compound  case  theory  remark  E_vac − E_CBM [eV]
As2O3  two-dimensional structure  vdW-DF2  -  2.00
BiSbSeTe2  sheet  HSE03  doubtful  4.47
La2OSe2  two-dimensional structure  DFT-PBE  -  4.39
PbSe  two-dimensional structure, -1.2% biaxial strain in its plane  optB88-vdW  -  3.24
Al2TeSe  two-dimensional structure  DFT (LDA)  -  3.85
HgPbSe2  two-dimensional structure, -1.5% biaxial strain in its plane  HSE03  doubtful  5.05
SnSb2Te4  two-dimensional structure  rSCAN  -  4.14
GaIn5Se6  two-dimensional structure, +2% biaxial strain in its plane  PBE+rVV10L  -  4.50
TiPbCl3I3  two-dimensional structure, -1.6% biaxial strain in its plane  HSEsol  -  4.78
Bi2SnTe4  two-dimensional structure  DFT-r2SCAN  -  4.22
MoWSe3Te  two-dimensional structure, -0.75% uniaxial strain along a shortest lattice vector  DFT-PBE  doubtful  3.94
ZnPbTe2  two-dimensional structure, -0.5% biaxial strain in its plane  AM05  doubtful  3.96